We ran PBEsol on TaW2Mo4 in I4mm and found that its atomic volume is 15.7 Å³ per atom.

We ran r2SCAN on ordered Hf₃Nb₃Sn₁.₅Si₀.₅ in R3̄, No. 148 and found that its ΔE_f is -0.27 eV atom⁻¹.

When BaMgO₇Te₂ in Ama2, No. 40 is calculated with HSE06, the computed maximum bandgap in the neighbourhood of the Fermi energy is 3.932 eV and the computed E_LUMO − E_HOMO is 3.932 eV.

We ran HSE06 on a neutral Nb vacancy in Nb3W5 in Im-3m (32-atom cell, Nb-rich) (remark: doubtful: it includes the strain energy of another functional's geometry) and found that its ΔE_f is 5.61 eV.

We ran HSEsol on HfAl3 in Fmmm and found that its near-Fermi-level density of states (DOS, window half-width ≈ 0.4 eV) is 0.262 states/eV per atom.

When a neutral V_S center (site 1 of 2) in AgLa₅S₈ in I4̄, No. 82 (28-atom simulation cell, with respect to the elemental phases) is calculated with r²SCAN+SOC, the ΔE_f is 3.16 eV.

We ran r²SCAN+rVV10 on a neutral K-on-Ba antisite in KBa2O6I in R-3 (30-atom cell) and found that its net spin magnetisation per cell is 1 μB and its maximum local spin moment is 0.140 μB.

When a neutral V_In center (site 2 of 2) in InSSbTe₂ in P1, No. 1 (30-atom simulation cell, with respect to the elemental phases) is calculated with r²SCAN+D3(BJ) (remark: doubtful), the ΔE_f is 2.18 eV.